## monoclinic HfO2 in P21/c, interstitial H next to interstitial N, net spin 1 μB at charge +1 and 0 μB at charge 0, in a metastable form at charge 0
DD-r²SCAN + one-dimensional multiphonon theory with HSE06 coupling results
remark: one charge is never the lowest (negative U); the host also self-traps holes; from an extrapolated curve; near or past the s-wave limit, so it only shows fast capture; depends on where the coupling is taken; such values missed their lab check badly, and real capture can be far faster
hole capture cross-section σp at 300 K via direct multiphonon emission, defect charge q = 0 before capture: 2.5e-17 cm²

## wurtzite GaN in P63mc, interstitial Ir, net spin 1 μB at charge +2 and 0 μB at charge +1
r²SCAN + one-dimensional multiphonon theory with HSE06 coupling results
remark: one charge is never the lowest (negative U); other routes probably dominate; such values missed their lab check badly, and real capture can be far faster
direct non-radiative multiphonon capture cross-section for electrons at 300 K, defect initially in charge state +2: 4.2e-21 cm²

## 4H-SiC, Cr substituting for Si, on the quasi-cubic site of Si, net spin 3 μB at charge -1 and 4 μB at charge -2
HSE06 + one-dimensional multiphonon theory results
remark: such values missed their lab check badly, and real capture can be far faster
direct non-radiative multiphonon capture cross-section for electrons at 300 K, defect initially in charge state -1: 8.1e-18 cm²
direct non-radiative multiphonon capture cross-section for electrons at 150 K, defect initially in charge state -1: 2.4e-18 cm²
direct non-radiative multiphonon capture cross-section for electrons at 450 K, defect initially in charge state -1: 1.3e-17 cm²
nonradiative electron capture coefficient at 300 K, direct multiphonon emission, for a center initially in charge state -1: 1.6e-10 cm³/s
Eσ for electron capture near 300 K, initial charge state q = -1: 0.04 eV

## α-quartz SiO2, complex of B substituting for Si and an O vacancy defect, net spin 1 μB at charge 0 and 0 μB at charge -1
HISS + one-dimensional multiphonon theory with HSE06 coupling results
remark: the pair isn't bound at some charges; one vibration describes it poorly; other routes probably dominate; such values missed their lab check badly, and real capture can be far faster
hole capture cross-section σp at 300 K via direct multiphonon emission, defect charge q = -1 before capture: 1.8e-24 cm²

## monoclinic ZrO2 in P21/c, S on O's site, on the O site with 3 Zr neighbours at a mean 2.09 Å, net spin 0 μB at charge +2 and 1 μB at charge +1
DD-r²SCAN + one-dimensional multiphonon theory with HSE06 coupling results
remark: it has rearranged away from the named sites; a lower electronic state was found; one charge is never the lowest (negative U); the carrier changes its orbital on the way; the host also self-traps holes; depends on where the coupling is taken; such values missed their lab check badly, and real capture can be far faster
hole capture cross-section σp at 300 K via direct multiphonon emission, defect charge q = +1 before capture: 3.7e-18 cm²

## Si-I, complex of Pt on a lattice site and an interstitial Na atom, net spin 1 μB at charge 0 and 0 μB at charge -1
r²SCAN + one-dimensional multiphonon theory with HSE06 coupling results
remark: the spin is unsure; such values missed their lab check badly, and real capture can be far faster
direct non-radiative multiphonon capture cross-section for electrons at 300 K, defect initially in charge state 0: 1.1e-15 cm²

## beta-Si3N4 in P63/m, Y on Si's site, net spin 1 μB at charge -2 and 0 μB at charge -3, in a metastable form at charge -2
HISS + one-dimensional multiphonon theory with HSE06 coupling results
remark: one charge is never the lowest (negative U); the repulsion is overstated; such values missed their lab check badly, and real capture can be far faster
direct non-radiative multiphonon capture cross-section for electrons at 300 K, defect initially in charge state -2: 6.6e-22 cm²

## monoclinic InGaZnO4 in No. 10, oxygen divacancy, with its cations ordered, on the O site with 2 Ga + 2 Zn neighbours at a mean 1.99 Å and the O site with 2 Ga + 2 Zn neighbours at a mean 1.99 Å, net spin 1 μB at charge +1 and 0 μB at charge 0, in a metastable form at charge +1
HISS + one-dimensional multiphonon theory with HSE06 coupling results
remark: one charge is never the lowest (negative U); other routes probably dominate; such values missed their lab check badly, and real capture can be far faster
direct non-radiative multiphonon capture cross-section for electrons at 300 K, defect initially in charge state +1: 1.4e-16 cm²